{"compound": "4H-silicon carbide", "system": "point defect Ni(Si), 4H polytype, charge -1, spin 3/2, on the hexagonal site of Si, about C3v symmetry, nucleus: Ni with 4 C at 1.97 to 1.99 Å, part of the defect and with the most spin", "method": "PBEsol on HSE06 geometries", "remark": "not checked against measurements", "quadrupole coupling eQVzz/h of ⁶¹Ni [MHz]": 1.33}
{"compound": "monoclinic hafnium oxide", "space_group": "P2_1/c", "system": "point defect Ni(Hf), charge +1, spin 1/2, about C1 symmetry, nucleus: Ni with 6 O at 1.84 to 2.06 Å, part of the defect, 1.95 Å from the atom with the most spin", "method": "r2SCAN on HSE06 geometries", "remark": "not checked against measurements; a lower, rearranged state exists; the ground state is unsure; the sign means little, as η is near 1", "quadrupole coupling eQVzz/h of ⁶¹Ni [MHz]": -11.4}
{"compound": "Si (silicon)", "system": "point defect Ni(Si), charge +1, spin 1/2, about C3v symmetry, nucleus: Ni with 4 Si at 2.28 to 2.29 Å, part of the defect and with the most spin", "method": "DD-PBE0 on HSE06 geometries", "remark": "not checked against measurements; sensitive to the k-mesh; rough, as it's sensitive to the k-mesh", "quadrupole coupling eQVzz/h of ⁶¹Ni [MHz]": -27.9}
{"compound": "GaN (gallium nitride)", "system": "point defect Ni(Ga), charge 0, spin 3/2, about C3v symmetry, nucleus: Ni with 4 N at 1.94 to 1.95 Å, part of the defect and with the most spin", "method": "HSE06 hybrid DFT", "remark": "not checked against measurements", "quadrupole coupling eQVzz/h of ⁶¹Ni [MHz]": -0.54}